Calculations on rhombohedral Sc8VN6 in R-3, no. 148 with r2SCAN+rVV10 yield an enthalpy of formation of -1.7 eV/atom.
With r2SCAN0, we obtain for cubic Ba8Zr7TaO24 in Pm-3m, no. 221 a net magnetic moment μ of 0.0 μB/atom.